1. bare Ru(0001) versus amorphous HfO2 with 6.7 OH per nm², initial uptake of tetrakis(dimethylamido)hafnium after the inhibitor diethyl sulfide (100 Pa; a layer with a one-molecule gap in each cell wherever it stays), precursor at 10 Pa: transition-state theory on r²SCAN+rVV10 (no better than guessing on published processes) (remark: this method missed its lab check on sticking probabilities; first steps on ideal surfaces, not a film's selectivity; one patch of a glass that a learned potential made; the limits are for a further step that takes 1 s or no time; this approach missed its lab check on selectivity; uptake on Ru(0001) is rough) minimum log10 ratio of the uptake rate on Ru(0001) to that on HfO<sub>2</sub> at 150 °C -3.4, minimum log10 ratio of the uptake rate on Ru(0001) to that on HfO<sub>2</sub> at 250 °C -4.8, minimum log10 ratio of the uptake rate on Ru(0001) to that on HfO<sub>2</sub> at 350 °C -5.7, upper limit of the log10 uptake-rate ratio Ru(0001)/HfO<sub>2</sub> at 150 °C -0.3, upper limit of the log10 uptake-rate ratio Ru(0001)/HfO<sub>2</sub> at 250 °C -2.1, upper limit of the log10 uptake-rate ratio Ru(0001)/HfO<sub>2</sub> at 350 °C -3.4